First-principles data

compound  case  method  lattice constant a [Å]
AlN in the NaCl (B1) structure containing 66.7% scandium on the metal sites  stress-free, one quasi-random Sc32Al16N48 cell  LDA  4.312